Computed values

zirconium oxide Zr3O (space group R32) / r²SCAN+rVV10 / calculated density: 6.75 g/cm³ / decomposition energy ΔE_d (compound minus competing phases): -12 meV per atom / E_coh: 6.75 eV per atom / D(E_F): 0.36 per eV per atom